Within harmonic transition-state theory on optB88-vdW//rev-vdW-DF2, the reaction HMe-amd* → Me-amd* + H* on Al-terminated θ-CuAl2(001) (HMe-amd: N,N'-dimethylacetamidine, Me-amd: N,N'-dimethylacetamidinate) (remark: the same calculation in rev-vdW-DF2 missed its lab check on barriers) is found to have a log10 of the forward rate constant in s⁻¹ at 200 °C of 4.1, a log10 of the forward rate constant in s⁻¹ at 300 °C of 5.9, a log10 of the forward rate constant in s⁻¹ at 400 °C of 7.1, a base-10 logarithm of the per-site reverse rate constant in s⁻¹ at 300 °C and unit coverages of 1.5 and a log10 of the reactive sticking probability at 300 °C of 0.0.
Within harmonic transition-state theory on RPBE//rev-vdW-DF2, the reaction Ru(cymene)(chd)* → Ru(cyclo[C(CH(CH3)2)CHCHC(CH2)CHCH])(chd)* + H* on Ru(0001) precovered with 0.6 cymene per nm² (1.59 nm² cell, chd: 1,3-cyclohexadiene, cymene: p-cymene) (remark: may be too fast, as any rise to the separated fragments isn't counted; the reactant is unbound in this method, so this means little) is found to have a log10 of the forward rate constant in s⁻¹ at 200 °C of 7.8, a log10 of the forward rate constant in s⁻¹ at 300 °C of 8.7 and a log10 of the forward rate constant in s⁻¹ at 400 °C of 9.4.
the reaction CFO* → CO* + F* on Ir(111) was studied in harmonic transition-state theory on RPBE//rev-vdW-DF2, where its log10 of the forward rate constant in s⁻¹ at 200 °C equals 11.6, its log10 of the forward rate constant in s⁻¹ at 300 °C equals 11.9, its log10 of the forward rate constant in s⁻¹ at 400 °C equals 12.1 and its base-10 logarithm of the per-site reverse rate constant in s⁻¹ at 300 °C and unit coverages equals 3.4.
the reaction Al(CH3)2* + MoOF4* → Al(CH3)2F* + MoOF3* on Mo(110) was studied in harmonic transition-state theory on rev-vdW-DF2 (remark: this method missed its lab check on barriers; only an estimate, as no saddle converged), where its log₁₀(k1/s⁻¹), forward step, per site with θ = 1 for each adsorbed reactant, T = 200 °C equals 11.9, its log₁₀(k1/s⁻¹), forward step, per site with θ = 1 for each adsorbed reactant, T = 300 °C equals 12.1 and its log₁₀(k1/s⁻¹), forward step, per site with θ = 1 for each adsorbed reactant, T = 400 °C equals 12.2.
Within harmonic transition-state theory on rev-vdW-DF2, the Rh(CH2CHCH2)2 + O → Rh(CH2CHCH2) + CH2CH(CH2)O reaction with all species adsorbed on Rh(211) (remark: this method missed its lab check on barriers; the path may rise further; a much lower path may exist; only an estimate, as no saddle converged) is found to have a log₁₀(k1/s⁻¹), forward step, per site with θ = 1 for each adsorbed reactant, T = 200 °C of -13.3, a log₁₀(k1/s⁻¹), forward step, per site with θ = 1 for each adsorbed reactant, T = 300 °C of -8.7, a log₁₀(k1/s⁻¹), forward step, per site with θ = 1 for each adsorbed reactant, T = 400 °C of -5.5 and a base-10 logarithm of the per-site reverse rate constant in s⁻¹ at 300 °C and unit coverages of -0.5.
Within harmonic transition-state theory on RPBE//rev-vdW-DF2, the elementary step SiBrCl2* + * → SiCl2* + Br* on tetragonal MoSi2(112) with Si termination is found to have a log10 of the forward rate constant in s⁻¹ at 200 °C of 6.8, a log10 of the forward rate constant in s⁻¹ at 300 °C of 7.8, a log10 of the forward rate constant in s⁻¹ at 400 °C of 8.5 and a base-10 logarithm of the per-site reverse rate constant in s⁻¹ at 300 °C and unit coverages of 5.9.
Within harmonic transition-state theory on RPBE//rev-vdW-DF2, the surface reaction TiNCl(ads) → TiCl(ads) + N(ads) on TiN(100) with mixed N/Ti termination is found to have a log10 of the forward rate constant in s⁻¹ at 200 °C of -22.1, a log10 of the forward rate constant in s⁻¹ at 300 °C of -16.0, a log10 of the forward rate constant in s⁻¹ at 400 °C of -11.7 and a base-10 logarithm of the per-site reverse rate constant in s⁻¹ at 300 °C and unit coverages of 11.2.
the reaction Ru(acac)2(CO)* → Ru(acac)(CO)* + acac* on Ru/Si-terminated CsCl-type RuSi(110) (acac: acetylacetonate) was studied in harmonic transition-state theory on RPBE//rev-vdW-DF2, where its log10 of the forward rate constant in s⁻¹ at 200 °C equals 8.1, its log10 of the forward rate constant in s⁻¹ at 300 °C equals 8.8, its log10 of the forward rate constant in s⁻¹ at 400 °C equals 9.4 and its base-10 logarithm of the per-site reverse rate constant in s⁻¹ at 300 °C and unit coverages equals 8.0.
Within harmonic transition-state theory on r2SCAN+rVV10//rev-vdW-DF2, the reaction PH3* → PH2* + H* on Si-terminated Mo3Si(110) (remark: the same calculation in rev-vdW-DF2 missed its lab check on barriers) is found to have a log10 of the forward rate constant in s⁻¹ at 200 °C of 8.3, a log10 of the forward rate constant in s⁻¹ at 300 °C of 9.0, a log10 of the forward rate constant in s⁻¹ at 400 °C of 9.5, a base-10 logarithm of the per-site reverse rate constant in s⁻¹ at 300 °C and unit coverages of 10.9 and a log10 of the reactive sticking probability at 300 °C of 0.0.
Within harmonic transition-state theory on optB88-vdW//rev-vdW-DF2, the loss of one I atom from adsorbed AlFI2 to the Al/Ni-terminated NiAl(110) surface, leaving AlFI* and I* (remark: the same calculation in rev-vdW-DF2 missed its lab check on barriers; a bond is so stretched that an adsorbate may be little more than its pieces) is found to have a log10 of the forward rate constant in s⁻¹ at 200 °C of 11.3, a log10 of the forward rate constant in s⁻¹ at 300 °C of 11.4 and a log10 of the forward rate constant in s⁻¹ at 400 °C of 11.6.
the surface reaction Mo(NH)I2(ads) → MoI2(ads) + NH(ads) on Mo/N-terminated β-Mo2N(001) was studied in harmonic transition-state theory on optB88-vdW//rev-vdW-DF2 (remark: the same calculation in rev-vdW-DF2 missed its lab check on barriers; the program warned about an electronic state), where its log10 of the forward rate constant in s⁻¹ at 200 °C equals 4.1, its log10 of the forward rate constant in s⁻¹ at 300 °C equals 5.6, its log10 of the forward rate constant in s⁻¹ at 400 °C equals 6.6 and its base-10 logarithm of the per-site reverse rate constant in s⁻¹ at 300 °C and unit coverages equals 6.9.
CH2* → CH* + H* on Si-terminated CoSi2(111) with 16.1 Si/nm² preadsorbed (periodic surface cell of 1.12 square nanometres) was studied in harmonic transition-state theory on rev-vdW-DF2 (remark: this method missed its lab check on clean surfaces' barriers), where its log10 of the forward rate constant in s⁻¹ at 200 °C equals -3.4, its log10 of the forward rate constant in s⁻¹ at 300 °C equals -0.5, its log10 of the forward rate constant in s⁻¹ at 400 °C equals 1.5 and its base-10 logarithm of the per-site reverse rate constant in s⁻¹ at 300 °C and unit coverages equals 4.0.
Within harmonic transition-state theory on optB88-vdW//rev-vdW-DF2, CH3C(CH3)O(ads) → CH3CCH3(ads) + O(ads) on Si-terminated C54-phase TiSi2(111) (remark: the same calculation in rev-vdW-DF2 missed its lab check on barriers) is found to have a log10 of the forward rate constant in s⁻¹ at 200 °C of 8.7, a log10 of the forward rate constant in s⁻¹ at 300 °C of 9.5, a log10 of the forward rate constant in s⁻¹ at 400 °C of 10.1, a base-10 logarithm of the per-site reverse rate constant in s⁻¹ at 300 °C and unit coverages of 3.9 and a log10 of the reactive sticking probability at 300 °C of 0.0.